BiZrSbO6 [No. 163] by DFT-r2SCAN -> conduction-band effective mass parallel to the ab plane 0.44 m0, electron mass parallel to the c-axis 0.81 m0